- tetragonal TiNb2Si2(100) (space group P4/mbm), film thickness 10.0 Å: LDA work function Φ 4.30 eV